Q: What does r²SCAN+rVV10 give for a lone iridium adatom at a B step on Ir(111) whose edge has bismuth in every second site (remark: this method missed its lab check on metal adatoms; the adatom is metastable, as it's lower once it enters or rearranges the surface; the added element's arrangement is assumed)?
A: The adsorption energy at the step foot, relative to the free atom (negative = bound) is -6.199 eV.

Task: estimate the GGA-PBEsol result for a lone copper adatom at a B step on Cu(111) whose edge has manganese in every second site (remark: the same calculation in r2SCAN+rVV10 missed its lab check on metal adatoms; the added element's arrangement is assumed).
Answer: adsorption energy at the step foot, relative to the free atom (negative = bound) -3.781 eV

Task: estimate the RPBE result for one adsorbed Rh atom at an A-type step (square microfacet) of Rh(111) with an alternating Rh–Ni step edge (remark: the same calculation in r2SCAN+rVV10 missed its lab check on metal adatoms; the slab's magnetism may be an artefact; the added element's arrangement is assumed).
Answer: adsorption energy at the step foot, relative to the free atom (negative = bound) -4.636 eV

Q: What does RPBE give for an Al monomer at an A step, the kind with square microfacets, on Al(111) (remark: the same calculation in r2SCAN+rVV10 missed its lab check on metal adatoms)?
A: The adsorption energy at the step foot, relative to the free atom (negative = bound) is -3.059 eV.

Task: estimate the r²SCAN+rVV10 result for a single adatom of Ru at a step of type A (square microfacet) on Ru(0001), its edge row having Ge in every third site (remark: this method missed its lab check on metal adatoms; functionals disagree on its spin; the slab's magnetism may be an artefact; the added element's arrangement is assumed).
Answer: adsorption energy at the step foot, relative to the free atom (negative = bound) -6.271 eV

Task: estimate the GGA-PBEsol result for one adsorbed Mo atom at a step along the close-packed direction of Mo(110) with an alternating Mo–W edge (remark: the same calculation in r2SCAN+rVV10 missed its lab check on metal adatoms; the added element's arrangement is assumed).
Answer: adsorption energy at the step foot, relative to the free atom (negative = bound) -6.646 eV